DFT results

We ran r2SCAN meta-GGA on the (011) Sc₂B₃C surface (Imm2) and found that its surface energy per unit area is 2.13 J m⁻².